DFT results

solid Ti(C5H4tBu)(C5H7N2)Cl2 (C5H7N2 has SMILES Cc1cc(C)[n-]n1), molecular crystal in the P-1 structure, primitive cell of 2 formula units by rev-vdW-DF2 -> average length of the Ti–Cl bonds 2.308 Å, average length of the Ti–N bonds 2.009 Å, average length of the Ti–C bonds 2.375 Å, closest approach of carbon and hydrogen atoms in different molecules 2.60 Å, shortest intermolecular C···C distance 3.23 Å, closest approach of chlorine and hydrogen atoms in different molecules 2.78 Å